DFT results

KAg₂AsCl₆ (space group R-3, #148) by MS2 (remark: doubtful: it includes the strain energy of another functional's geometry) → E_f -0.83 eV atom⁻¹
Y₂TeSeF₂ (space group C2/m, #12) by HSE06 → calculated band gap 1.61 eV
YZnPO (space group R-3m, #166), +6.75% shear strain between [1-100] and [11-20] by PBEsol (remark: without LO-TO splitting) → highest phonon wavenumber at q = 0 (without LO–TO splitting) 459 cm^-1
ordered Cs₀.₅K₀.₅TlPb (space group P4mm, #99) by HSE06 → calculated band gap 0.00 eV
Zr3ZnN (space group Pm-3m) by r²SCAN → crystallographic density D_x 6.725 g/cm3, average distance from each atom to its closest neighbor 2.401 Å, a 4.434 Å, ⟨d⟩ from the Zr site to its 2 NNs 2.217 Å
CaTl₂I₄ (space group C2/m, #12) by PBEsol (remark: without LO-TO splitting) → highest phonon wavenumber at q = 0 (without LO–TO splitting) 179 cm^-1
HfMg (space group P4/nmm, #129) by PBEsol → in-plane ρ_0 × λ (⊥ c) 15.39 10⁻¹⁶ Ω m², product of resistivity and electron mean free path along the c direction 33.73 10⁻¹⁶ Ω m²
La₃BiAs₂ (space group Immm, #71) by PBEsol → minimum optical phonon frequency ω_min at the Γ point (imaginary modes negative) 63.37 cm^-1
orthorhombic CuGeO₃ (space group Pmma, #51), -1.5% uniaxial strain along [010] by TPSSh (remark: not the ground state) → highest spin magnetic moment among all atomic sites 0.701 Bohr magnetons
ordered Ca₂Al₀.₅Ga₁.₅O₅ (space group Fmm2, #42) by r²SCAN (remark: doubtful) → hole eff. mass (directional harmonic avg.) 1.440 mₑ
Ni6GeAs (space group P4/mmm) by rev-vdW-DF2 → E_f -0.23 eV atom⁻¹
ordered Cs₀.₈K₀.₂F (space group I4, #79) by PET-MAD-S 1.6 (machine-learned potential) → E_f -2.88 eV atom⁻¹